Computed values

With HSE06-D3(BJ)//r2SCAN+rVV10, we obtain for the reaction O-Hf(NEtMe)3* + NH2 → O-Hf(NEtMe)2(NMeCHMe)* + NH3 (hydrogen abstraction by a radical; following O-H* + Hf(NEtMe)4 → O-Hf(NEtMe)3* + HNEtMe; the grafted Hf is bonded to one O and one OH of the surface) on α-cristobalite SiO2(101) with 4.9 single silanols per nm² (1.63 nm² cell) (remark: not checked against measurements) an adsorption energy before reaction (negative if bound) of -0.07 eV, an energy of reaction between isolated reactants and isolated products of -0.89 eV, a ΔE_rxn from the separated reactants to the adsorbed products, prior to desorption of -1.03 eV and an energy needed to release the adsorbed product into the gas phase of 0.14 eV. With r2SCAN+rVV10, we obtain for the etch step (*N)3Si(NH2) + HF(g) → (*N)2SiF(NH2) + *NH (HF breaking the Si-N back bond, with a neighbouring group of the surface as the proton's relay) on a-Si3N4 with 4.3 NH2/nm² and 4.3 NH/nm² (at the Si that starts bonded to N at 1.73, N at 1.73, N at 1.79 and N at 1.79 Å, whose 1.79 Å bond breaks, 1.16 nm² cell) (remark: not checked against measurements; one patch of a glass that a learned potential made; one site of one small amorphous model; the surface is metastable, as it has a lower form) a reactant adsorption energy (negative if bound) of -1.01 eV and a reaction energy ΔE at the best site identified (product minus isolated reactants) of -2.21 eV. Calculations on the reaction Mg(C5H5)2(g) → MgC5H5* + C5H5* (dissociative adsorption; MgC5H5 goes to the P atom and C5H5 to the Ga atom) at two bonded surface atoms (bare Ga and bare P) on clean (110) face of GaP (1.25 nm² cell) with ωB97M-V//r2SCAN+rVV10 (remark: not checked against measurements) yield an adsorption energy before reaction (negative if bound) of -1.28 eV and a product energy referenced to the separated reactants of -0.69 eV. With ωB97M-V//r2SCAN+rVV10, we obtain for the etch step (*Ge)(*Si)SiCl2 + Cl2(g) → (*Si)SiCl3 + *GeCl (Cl2 breaking the Si-Ge back bond; once the site has reacted with 1 Cl2; Ge in place of one of the site's Si neighbours) on Si(100)-(2×1), with one Cl on each dimer atom (1.18 nm² cell) (remark: not checked against measurements; includes the strain of a crowded layer) an adsorption energy before reaction (negative if bound) of -0.24 eV and an energy of reaction, separated reactants to product of -2.62 eV. With ωB97M-V//r2SCAN+rVV10, we obtain for the reaction Si3H8(g) + H* → Si2H5* + SiH4(g) (exchange with a surface group; the molecule's Si atom gives one of its own H atoms to the leaving group, and takes the surface's) at a surface Ge atom on hydrogen-passivated germanium (110) surface (1.36 nm² cell) (remark: not checked against measurements) an adsorption energy before reaction (negative if bound) of -0.43 eV, an energy of reaction between isolated reactants and isolated products of -0.54 eV, a ΔE_rxn from the separated reactants to the adsorbed products, prior to desorption of -0.76 eV and an energy needed to release the adsorbed product into the gas phase of 0.23 eV. Calculations on the ligand transfer O* + CCl4 → O-CCl3* + Cl*, which hands Cl to a top Mg atom (originally bonded to 5 O) on clean MgO(100) (1.41 nm² cell) with r2SCAN+rVV10 (remark: not checked against measurements) yield an adsorption energy before reaction (negative if bound) of -0.52 eV. Calculations on the reaction O-H* + HfCl4 → O-HfCl3* + HCl (first ligand exchange) on amorphous InGaZnO4 surface with an OH density of 6.9 nm⁻² (1.16 nm² cell) with rev-vdW-DF2//r2SCAN+rVV10 (remark: not checked against measurements; a more strongly bound state lies off this path; one patch of a glass that a learned potential made) yield an adsorption energy before reaction (negative if bound) of -2.27 eV. Calculations on the reaction CH3(g) + H* → CH4(g) (abstraction by a radical) at a surface C atom on H-covered (000-1) face of 4H-SiC (0.98 nm² cell) with ωB97M-V//r2SCAN+rVV10 with a CCSD(T) cluster correction (remark: not checked against measurements) yield an adsorption energy before reaction (negative if bound) of -0.11 eV, an energy of reaction between isolated reactants and isolated products of -0.19 eV, a ΔE_rxn from the separated reactants to the adsorbed products, prior to desorption of -0.33 eV and an energy needed to release the adsorbed product into the gas phase of 0.14 eV. Calculations on the ligand transfer F* + AlCl(CH3)2 → Cl* + AlF(CH3)2, which hands Cl to a top Al atom (originally bonded to 5 F) on amorphous AlF3 (1.39 nm² cell) with ωB97M-V//r2SCAN+rVV10 (remark: not checked against measurements; one site of one small amorphous model) yield an adsorption energy before reaction (negative if bound) of -2.06 eV, an E_rxn, isolated reactants to isolated products of 0.08 eV, a ΔE_rxn (separated reactants → adsorbed products, before desorption) of -1.22 eV and an energy of the desorbed gaseous product relative to its adsorbed state of 1.30 eV. With HSE06-D3(BJ)//r2SCAN+rVV10, we obtain for the etch step *Hf + *OH + HF(g) → *Hf-F + H2O(g) (HF turning OH into H2O) on hydroxyl-terminated monoclinic-phase HfO2(001) carrying 7.6 bridging OH groups per nm² (1.06 nm² cell) (remark: not checked against measurements) an adsorption energy before reaction (negative if bound) of -0.64 eV, an E_rxn, isolated reactants to isolated products of -0.19 eV, a most favorable ΔE_r among the sites examined, with reactants and products both at infinite separation of -0.40 eV and a ΔE_rxn (separated reactants → adsorbed products, before desorption) of -0.79 eV. With RPBE//r2SCAN+rVV10, we obtain for the etch step CHF3(g) → CHF2 (on 1 Cu) + F (on 3 Cu) (CHF3 breaking its C-F bond) on adsorbate-free Cu(100) (1.01 nm² cell) (remark: not checked against measurements) an adsorption energy before reaction (negative if bound) of 0.20 eV and an energy of reaction, separated reactants to product of 0.91 eV. Calculations on the reaction H(g) + Cl* → HCl(g) (abstraction by a radical) at a surface Si atom on Cl-covered Si0.5Ge0.5(001)-2×1, strained to the lattice of Si (−2.0%) (2.36 nm² cell) with RPBE//r2SCAN+rVV10 (remark: not checked against measurements; one random arrangement of the alloy) yield an adsorption energy before reaction (negative if bound) of 0.06 eV, an energy of reaction between isolated reactants and isolated products of -0.72 eV, a ΔE_rxn from the separated reactants to the adsorbed products, prior to desorption of -0.72 eV and an energy needed to release the adsorbed product into the gas phase of -0.01 eV. Calculations on the reaction SiH2Cl2(g) → SiH2Cl* + Cl* (dissociative adsorption; SiH2Cl goes to the P atom and Cl to the Si atom) at the two atoms of one dimer (bare Si and bare P) on otherwise H-terminated Si(001)-(2×1) (2.36 nm² cell) with RPBE//r2SCAN+rVV10 (remark: not checked against measurements) yield an adsorption energy before reaction (negative if bound) of 0.20 eV and a product energy referenced to the separated reactants of 0.10 eV. With ωB97M-V//r2SCAN+rVV10, we obtain for the etch step HF(g) → F (on 1 Ti) + H (on 1 O) (HF splitting its H-F bond, starting over Ti and O) on bare anatase TiO2 (101) slab (1.16 nm² cell) (remark: not checked against measurements) an adsorption energy before reaction (negative if bound) of -0.63 eV and an energy of reaction, separated reactants to product of -1.18 eV. Calculations on the etch step (*NH)2(*O)Si(OH) + HF(g) → (*NH)2(*O)SiF + H2O(g) (HF replacing OH) on NH2/OH/NH-terminated a-Si2N2O (1.7, 3.4 and 3.4 groups/nm², respectively) (at the Si that starts bonded to O at 1.62, O at 1.66, N at 1.70 and N at 1.73 Å, whose 1.62 Å bond breaks, 1.18 nm² cell) with rev-vdW-DF2//r2SCAN+rVV10 (remark: not checked against measurements; one patch of a glass that a learned potential made; one site of one small amorphous model; the surface is metastable, as it has a lower form) yield a reactant adsorption energy (negative if bound) of -0.61 eV. With rev-vdW-DF2//r2SCAN+rVV10, we obtain for the reaction PH3(g) → PH2* + H* (dissociative adsorption; PH2 goes to the Ga atom and H to the As atom) at two top atoms that surface each other across a trough (bare Ga and bare As) on clean GaAs(110) (1.35 nm² cell) (remark: not checked against measurements) an adsorption energy before reaction (negative if bound) of -0.65 eV and a product energy referenced to the separated reactants of -0.16 eV.